## WMo2Al8 [C2/m], (100) surface, 9.0 Å film
r²SCAN results
E_vac − E_F: 4.10 eV

## ordered In0.5Al0.5As0.5Sb0.5 [Pmn2_1], (110)-oriented surface, 3.7 Å film
HSE06 results
calculated band gap: 2.27 eV